* SnBa3P3 (space group P21/c, No. 14), (001) slab, Ba termination above Ba and Sn, from the bulk band edges: HSE06 IP 2.84 eV
* LaYAs2O8 (space group I-4, No. 82), (001) slab, 2 O termination above LaAs, from the bulk band edges: r²SCAN electron affinity χ 2.37 eV